Calculated properties

Q: What does r2SCAN+rVV10 give for a loss peak (mostly the O-H stretch of weakly hydrogen-bonded OH bonded to Si) in the infrared difference spectrum (after less before, reacting groups only, field normal to the surface, 20 cm-1 line width) of the step O-H* + SiMe3(NMe2) → O-SiMe3* + HNMe2 on hydroxylated α-quartz SiO<sub>2</sub>(10-10) with 7.6 vicinal Si–OH per nm² (simulation cell of 1.3 nm²) (remark: such values missed their lab check in r2SCAN+rVV10; the product may have lower forms)?
A: The harmonic frequency is 3634 cm^-1.